DFT results

PBEsol predicts that NaBa3SrTa3O12 (R-3m, no. 166) (remark: doubtful: the cell and its end members may not have kept one structure) has an energy of mixing from NaBa4Ta3O12 and NaSr4Ta3O12 in the Im-3m structure of 1.302 meV/atom.